Simulation summary

Compound & Symmetry & Case & Functional & Remark & Result \\
\hline
Ag$_{2}$Cs$_{3}$Cl$_{3}$IBr & I-4m2, no. 119 & - & r2SCAN & doubtful: the cell and its end members may not have kept one structure & ΔH$_{mix}$ relative to Cs$_{3}$Ag$_{2}$Cl$_{3}$Br$_{2}$ (I4/mmm) and Cs$_{3}$Ag$_{2}$Cl$_{3}$I$_{2}$ (I4/mmm) -1.654 meV atom⁻¹ \\
MgNi2In4 & R-3m & (11-20) surface, 10.7 Å film & r²SCAN+rVV10 & - & electron work function 4.3 eV \\
Cs2RbFeF6 & Fm-3m & (110) surface, 6.5 Å film & r2SCAN & - & highest spin moment of any atom 4.129 Bohr magnetons \\
ordered Sr$_{3}$Al$_{1.5}$Ga$_{0.5}$As$_{4}$ & P1, no. 1 & - & r2SCAN & - & formation enthalpy -1.1 eV per atom \\
Ta-Mo compound Ta$_{4}$Mo$_{3}$ & R3m, no. 160 & W substitutional on Mo (next to 1 Mo and 7 Ta), substituted fraction x = 1/12 & PBEsol & - & substitution energy 0.2 eV \\
strontium iron niobate & Fm-3m, no. 225 & - & r2SCAN & - & density of electronic states g(E) within roughly 0.4 eV on either side of the Fermi level 0.015 states/eV per atom; highest spin moment of any atom 4.130 Bohr magnetons \\
NbRh2Zn & I4/mmm & (100) surface, 4.0 Å film & HSE06 & doubtful: it includes the strain energy of another functional's geometry & γ$_{surf}$ 2.3 J/m² \\
Zr-In-Pb compound Zr$_{5}$InPb$_{3}$ & P6$_{3}$/mcm, no. 193 & Sc substitutional on Zr (7-fold site), substituted fraction x = 1/20 & HSE06 & - & density of electronic states g(E) within roughly 0.4 eV on either side of the Fermi level 0.545 states/eV per atom \\
Sc$_{3}$Zr$_{3}$MnSb$_{2}$ (scandium zirconium manganese antimonide) & P-62m, no. 189 & - & PET-OMat-S (machine-learned potential) & - & bulk modulus 84 GPa \\
SrOsO$_{3}$ (strontium osmium oxide) & C2/m, no. 12 & - & LDA & doubtful: it includes the strain energy of another functional's geometry & formation enthalpy -2.2 eV per atom \\
LiCdPSe4 & I-4 & (100) surface, 6.2 Å film & MGGAC & - & theoretical energy band gap 2.9 eV \\
Co3GaC & Pm-3m & Al substituting for Ga, 1 in 7 & r2SCAN & - & substitution energy -0.6 eV \\